Calculated properties

Crystal; Space group; System; Method; Remark; Result
SiCl4(a) → SiCl3(a) + Cl(a) on Si-terminated TaSi2(10-12) predosed to a coverage of 6.5 Br atoms/nm²; -; lateral cell area: 1.53 nm²; RPBE//rev-vdW-DF2; "the barrier may be too high, as the path starts above the reactants' lowest state; the layer rearranges into a higher form than its reference, and a lower one may exist; DFT didn't follow the whole path"; "energy of the transition state relative to the gas-phase reactant 3.57 eV; energy of the transition state less that on the clean surface, both relative to the gas 2.57 eV"
cubic rhodium aluminide; Pm-3m, #221; free-standing (111) slab, 0.43 nm thick,, 5 atomic planes, both outermost planes Al, [10-1] transport at 300 K; PBEsol + non-self-consistent spin-orbit coupling on rescaled r²SCAN geometries; not checked against measurements; "ballistic conductance per width (Fermi level shifted by -0.2 eV) 6.09 G₀/nm; ballistic conductance per width (Fermi level shifted by -0.1 eV) 4.48 G₀/nm; ballistic conductance per width (Fermi level shifted by +0.1 eV) 3.71 G₀/nm; ballistic conductance per width (Fermi level shifted by +0.2 eV) 3.04 G₀/nm"
corundum (aluminum oxide); -; carbon atom occupying an oxygen lattice site neighboring an yttrium atom occupying an aluminum lattice site, charge -1, spin 1/2, about C1 symmetry, nucleus: Al with 5 O at 1.88 to 2.07 Å and 1 C at 1.89 Å, 1.89 Å from the atom with the most spin; DD-PBE0 on HSE06 geometries; the isotropic part lacks core polarization; "isotropic ²⁷Al hyperfine coupling a -45.4 MHz; axial ²⁷Al hyperfine coupling b (A∥ = a + 2b) 1.17 MHz"
the reaction Rh(cod)(Cp)* → Rh(cod)* + (Cp)* on Rh(111) precovered with 1.3 (Cp) per nm²; -; 1.57 nm² cell, cod: 1,5-cyclooctadiene; harmonic transition-state theory on optB88-vdW//rev-vdW-DF2; "the same calculation in rev-vdW-DF2 missed its lab check on clean surfaces' barriers; the path may rise further; any barrier to entering the layer is left out; only an estimate, as no saddle converged; may be too fast, as any rise to the separated fragments isn't counted"; log10 of the reaction probability per collision from the gas (300 °C, if the layer doesn't block it) 0.0
A-lanthana; -; zirconium atom occupying a lanthanum lattice site neighboring an oxygen-site vacancy, charge +2, spin 1/2, on the O site with 4 La at a mean 2.39 Å, about C3v symmetry, nucleus: Zr with 6 O at 2.14 to 2.18 Å, part of the defect, 4.04 Å from the atom with the most spin; r²SCAN on HSE06 geometries; "hardly checked against measurements for such a metal; the isotropic part is numerically unsure by about 3 MHz; the isotropic part lacks core polarization; in a test radical the isotropic part was over 25% off the all-electron value"; isotropic ⁹¹Zr hyperfine coupling a 5.22 MHz
ZnSe (F-43m) with 6.25% of the Se atoms replaced by As (1.4×10²¹ cm⁻³); -; periodic neutral impurities, r2SCAN lattice of the undoped host; r²SCAN; not checked against measurements; "mean linear lattice strain if the cell were freed -0.045 %; linear lattice strain per dopant density -0.32 Å³; theoretical change in the band gap from the dopants' lattice strain alone 0.006 eV"
interstitial B in the Cu(110) subsurface; -; B coverage of 1.8 atoms/nm², most favorable site at most 2.15 Å beneath the surface; rev-vdW-DF2; a host atom moved far off its site; "largest displacement of a host atom 1.45 Å; strain energy of the host lattice 0.83 eV"
oxygen-vacancy–hydrogen complex near the interface of m-HfO2(001) grown on a-SiO2; -; z = 0.2 Å into m-HfO2, with z = 0 at interface 1; r²SCAN; "one site in one model; a metastable level in HSE06; the passivant doesn't stay bonded at the defect; the defect moves or rebonds away from this site; includes a wider rearrangement of the stack; its depth differs with its charge; the same calculation in HSE06 missed its lab check"; transition level above valence band of monoclinic HfO2 (+2/+1) 1.55 eV
cleavage of N2H4* to 2 NH2* on Mo(110) at 2.3 EtCp nm⁻² precoverage; -; lateral cell area: 1.75 nm²; optB88-vdW//rev-vdW-DF2; the same calculation in rev-vdW-DF2 missed its lab check on clean surfaces' barriers; "activation barrier from the adsorbed reactant 0.24 eV; reverse activation barrier from the separately adsorbed products 3.14 eV"
free-standing (100) nanosheet of β-Ga2O3 (C2/m) containing 6 layers of cations; -; indexed on a 12.2 × 3.0 × 5.8 Å cell, 2×1 cell, bare, doped with 2 N for O and 1 O vacancy per 35 Å² cell, dopants in the second cation layer; LDA on r²SCAN+rVV10 geometries; not checked against measurements; "solution energy (taking up NH3 and giving off H2O) 2.532 eV per N; change on doping in the vacuum-level step (face near the dopants minus far face) -1.12 eV"
homogeneous gas-phase protolytic reaction between HfCl4 and CH3CH2OH producing Hf(CH3CH2O)Cl3 and HCl; -; -; transition-state theory with Eckart tunneling on r²SCAN-D4//ωB97X-D3(BJ); the same calculation in ωB97M-V missed its lab check on rates; "log10 of the rate constant in cm³ molecule⁻¹ s⁻¹ (100 °C, high-pressure limit) -12.6; log10 of the rate constant in cm³ molecule⁻¹ s⁻¹ (200 °C, high-pressure limit) -12.9; log10 of the rate constant in cm³ molecule⁻¹ s⁻¹ (300 °C, high-pressure limit) -13.1; log10 of the rate constant in cm³ molecule⁻¹ s⁻¹ (400 °C, high-pressure limit) -13.2"
(111) facet of In2O3 in the bixbyite structure, hydroxylated to 3.4 bridging OH per nm²; -; "surface In atom (bonded to 5 O, and to N of the adsorbate; 1.5 Å below the adsorbate-free surface's top heavy atom) beside the adsorbed product of the step O-H* + Ta(NMe2)5 → O-Ta(NMe2)4* + HNMe2, adsorption density 0.56 nm⁻²"; HSE06 ΔSCF on r²SCAN+rVV10 geometries; "its lab check passed, but had no case like this; its calibration, in a metal, may not carry over; the product may have lower forms"; core-level In 3d5/2 binding energy (from the vacuum level of the adsorbate-free surface, calibrated to one measured line) 448.41 eV
monoclinic HfO2; P21/c; In on Hf's site next to Ta on Hf's site, in its lowest form at each charge; r²SCAN; not checked against measurements; "transition level above valence band (0/-1) 4.07 eV; pressure coefficient of the transition level's height above the valence band (0/-1) 22 meV/GPa; pressure coefficient of the transition level's depth below the conduction band (0/-1) -17 meV/GPa"
interstitial hydrogen in amorphous indium titanium oxide (In:Ti = 5:1); -; Fermi energy at E_C, chemical potential set by ½H2; HISS; "a learned potential made the glass; not checked against measurements; single trapped electrons weren't searched, and may be lower in hybrids; some of its traps are shallow in r2SCAN, and may ionise in a larger cell"; standard deviation over sites of the formation energy (charge -1) 0.38 eV
zinc(II) oxide; -; nitrogen atom occupying an oxygen lattice site neighboring a sodium atom occupying a zinc lattice site, charge +2, C1 symmetry, local vibrational mode: the 2nd highest of 2, mostly of atoms other than the defect's N, in a phonon gap; r²SCAN; -; "share of the mode's kinetic energy (on an O 1.26 Å from the defect's N) 0.26; share of the mode's kinetic energy (on a nearby O, the higher in share of 2 such) 0.20; share of the mode's kinetic energy (on a nearby O, the lower in share of 2 such) 0.15; share of the mode's kinetic energy (on a Na 2.82 Å from the defect's N) 0.13; share of the mode's kinetic energy (on the defect's N) 0.04"
the gas-phase oxidative addition RhCp + H2S → RhHCp(SH); -; -; ωB97X-D3(BJ); -; "reaction entropy at 298 K and 1 bar -155.3 J/(mol K); zero-point contribution to the reaction enthalpy 11.0 kJ/mol"
aluminum nitride; -; oxygen atom occupying a nitrogen lattice site neighboring a sulfur atom occupying a nitrogen lattice site, charge +1, spin 1/2, about C1 symmetry, nucleus: Al with 2 N at 1.86 to 1.87 Å, 1 O at 1.97 Å and 1 S at 2.28 Å, with the most spin; HSE06; this charge is never the stable one; "net spin on the atom (in its Voronoi cell) 0.308 electrons; net s spin on the atom (in its PAW sphere) 0.045 electrons; net p spin on the atom (in its PAW sphere) 0.069 electrons; net d spin on the atom (in its PAW sphere) 0.021 electrons"
interstitial O near the interface of SiO2 on 4H-SiC(11-20); -; 1.1 Å into the 4H-SiC from interface 2, bonded to 2 Si at charge 0, bonded to 2 Si at charge -2, Fermi level at the VBM of 4H-SiC, against O2 molecules; HISS; "one site in one model; its rebonding leaves an atom further out short of a bond; its depth differs with its charge; not checked against measurements"; formation energy (charge -1) 2.31 eV
α-cristobalite SiO2(101) with a single-silanol density of 4.9 nm⁻²; -; "band of the bend of OH bonded to C and Hf (the lower in wavenumber of 2 such; one mode per cell) at the reacting site after the step O-HfCl3* + glycol → O-HfCl2(OCH2CH2OH)* + HCl (earlier: HfCl4 binds at O-H and loses Cl as HCl), A_cell = 1.6 nm²"; rev-vdW-DF2; "not checked against measurements; the product may have lower forms; less sure, as it couples to atoms that were held"; infrared intensity (per cell, field normal to the surface) 0.4 km/mol
Nb_3 adsorbed on pristine rutile TiO2(110); -; lowest-energy structure found, unreacted with the surface; rev-vdW-DF2; "the same calculation in r2SCAN+rVV10 missed its lab check; rests on an intact structure that is metastable against reacting with the surface; the program warned about an electronic state; depends on the slab's thickness"; binding energy per atom against free atoms (positive if bound) 5.66 eV
WS2 (2H polytype, P63/mmc) containing 7.7×10²⁰ Hf atoms per cm³ on 4.17% of its W lattice sites; -; neutral dopants periodically arranged in the layered bulk, cell fixed to the undoped r2SCAN+rVV10 one, spin-orbit interaction omitted; HSE06 on r²SCAN+rVV10 geometries; "not checked against measurements; the valence band edge is ill-defined"; "shift on doping of the lowest level into which the valence band edge splits -0.708 eV; spectral weight of the lowest level into which the valence band edge splits 15 %; shift on doping of the second-lowest level into which the valence band edge splits 0.268 eV; spectral weight of the second-lowest level into which the valence band edge splits 83 %"
In/La co-substituted wurtzite AlN with cation-site fractions of 16.7% In and 16.7% La; -; fully relaxed, single Al32In8La8N48 SQS, single domain; r²SCAN+rVV10; -; "clamped-ion piezoelectric constant e33 -0.66 C/m²; internal-strain part of the piezoelectric constant e33 1.88 C/m²; clamped-ion elastic constant C33 375 GPa"
amorphous In-Ga oxide (In:Ga = 1:2); -; "In atom (neighbours O at 2.07, 2.12, 2.14, 2.19 and 2.26 Å; nearest metal Ga at 2.95 Å; 2.86 Å from the defect) at interstitial H (charge +1; as a hydroxyl; nearest metals Ga at 2.5 Å, In at 2.9 Å, In at 2.9 Å, Ga at 3.0 Å and Ga at 3.2 Å)"; r²SCAN; "such values missed their lab check, which had only other elements; a learned potential made the glass; the structure isn't a minimum in HSE06"; "quadrupole coupling C_Q of ¹¹⁵In 202 MHz; field-gradient asymmetry η 0.84"
gallium(III) nitride; -; interstitial rhodium, charge +1, spin 1, about C3v symmetry, nucleus: N with 4 Ga at 1.92 to 2.13 Å and 1 Rh at 2.22 Å, 2.22 Å from the atom with the most spin, mean of 3 alike; HSE06; -; "principal ¹⁴N hyperfine value (smallest in size) 10.8 MHz; principal ¹⁴N hyperfine value (middle in size) 11.1 MHz; principal ¹⁴N hyperfine value (largest in size) 16.2 MHz; core-polarization part of the isotropic ¹⁴N hyperfine coupling -1.15 MHz"
the aqueous cleavage of the Si-O bond of Si(OH)3-OB(OH)3⁻ (a cluster model of borosilicate glass) by H2F3⁻; -; 3 further explicit waters, etchant at 1 mol/L, associative path; ωB97M-V/SMD//B3LYP-D4; "this method missed its lab check; continuum solvation is poor at so high a charge"; "Gibbs energy barrier at 25 °C (largest rise from the reactants or any minimum reached first) 42.6 kJ/mol; log10 of the Eyring rate per bond in s⁻¹ (25 °C, 1 mol/L of etchant) 5.3; log10 of the second-order Eyring rate constant per bond in L mol⁻¹ s⁻¹ (25 °C, dilute limit) 6.0"
SnS-type SnGeSeTe monolayer with Ge and Se on top and Sn and Te on the bottom; -; initialized with a polar distortion and relaxed; r²SCAN; "not checked against measurements; another form is lower than the polar one"; "lattice constant along the armchair axis 4.947 Å; lattice constant along the zigzag axis 4.091 Å; thickness between its outer atomic planes 2.75 Å; polar displacement of the metals along the armchair axis 0.590 Å; in-plane 2D polarization 424 pC/m; electrostatic potential step (vacuum above minus below) -0.359 V"
trigonal Ni2Al3; P-3m1, #164; S bound to the Ni vacancy; r²SCAN; "not checked against measurements; the lowest interstitial has a host atom off its site, which may take a high barrier to reach; in the undisturbed crystal it would dissolve less, bind to vacancies more strongly and perhaps move faster"; "log10 of the vacancies per host atom needed to trap half of the S (100 °C) -18.9; log10 of the vacancies per host atom needed to trap half of the S (400 °C) -10.4; log10 of the vacancies per host atom needed to trap half of the S (800 °C) -6.4"
amorphous InGaZnO4 with 7.7 S-for-O substitutions per nm² on its originally clean surface; -; reaction O(surface) + 1/2 S2(g) → S(surface) + 1/2 O2(g), A = 1.16 nm² per surface cell; rev-vdW-DF2//r²SCAN+rVV10; "not checked against measurements; a rebuilt layer, which a real surface needn't reach; one patch of a glass that a learned potential made; the slab may be too thin"; mean reaction energy (from zero up to this coverage) 0.66 eV
cleavage of SiH3Cl* into SiH3* + Cl* on a tetragonal WSi2(112) slab terminated by Si and pre-covered by 9.6 CO per nm²; -; lateral cell area: 1.24 nm²; r²SCAN+rVV10//rev-vdW-DF2; "the same calculation in rev-vdW-DF2 missed its lab check on clean surfaces' barriers; the layer has a lower arrangement that the search missed; the surface itself rearranges; counts from the reactant's rearranged layer; the top may be too high, as its layer is in a higher form than the reactant's; the search may have missed a lower arrangement of the layer; may include a further rebuilding of the surface; the layer is metastable; it binds differently on the clean surface"; energy of the transition state less that on the clean surface, both relative to the gas 0.94 eV
zinc-blende silicon carbide; -; boron atom occupying a silicon lattice site neighboring a boron atom occupying a silicon lattice site, 3C polytype, charge -1, Cs symmetry, local vibrational mode: the 2nd highest of 4, mostly of atoms other than the defect's B and B, in a phonon gap; r²SCAN; its lab check passed, but had no case like this; "harmonic wavenumber 711 cm-1; harmonic wavenumber (¹⁰B in place of ¹¹B at both of the defect's B) 713 cm-1; harmonic wavenumber (¹³C in place of ¹²C at a C 1.67 Å from the defect's B) 694 cm-1"
cubic hafnium monocarbide; Fm-3m, #225; aluminum atom occupying a carbon lattice site; r²SCAN; not checked against measurements; solution energy (against bulk Al and diamond) 5.34 eV
diamond-cubic Ge; Fd-3m; Co on Ge's site, at the measured lattice, charge -1, spin 1, about C3v symmetry, nucleus: Ge with 1 Co at 2.39 Å and 3 Ge at 2.44 to 2.46 Å, 2.39 Å from the atom with the most spin; HSE06; "sensitive to the k-mesh; rough, as it's sensitive to the k-mesh; the isotropic part lacks core polarization"; "isotropic ⁷³Ge hyperfine coupling a 9.93 MHz; axial ⁷³Ge hyperfine coupling b (A∥ = a + 2b) 4.72 MHz"